Simulation summary

## tetragonal CuAg₄F₅(110) slab (I4/m), terminated by a half layer of Ag, with F beneath
r²SCAN results
mean surface energy: 0.60 J/m²
mean tensile surface stress averaged over directions: 0.2 N/m

## rock-salt LaSe (Fm-3m), (111) surface, ending in Se over La and, on the other side, ending in La over Se
r2SCAN+rVV10 results
mean surface energy: 1.38 J/m²
mean tensile surface stress averaged over directions: -0.1 N/m

## tetragonal NbHf₂Sb(101) slab (P4/mmm), Hf-terminated, with Sb beneath and, on the other side, Nb-terminated, with Hf beneath
r²SCAN results
mean surface energy: 1.81 J/m²
mean tensile surface stress averaged over directions: 0.9 N/m

## tetragonal PdIr₅La₈(101) slab (I4̄), Ir-terminated, with Pd beneath and, on the other side, Ir-terminated, with La and 2 La beneath
r²SCAN results
mean surface energy: 0.96 J/m²
mean tensile surface stress averaged over directions: 0.4 N/m